Computed values

At the r2SCAN level, Mn2C in Pnnm shows a one-dimensional r.m.s. amplitude of vibration of manganese atoms at 0 K of 0.040 Å and a one-dimensional r.m.s. amplitude of vibration of carbon atoms at 0 K of 0.054 Å.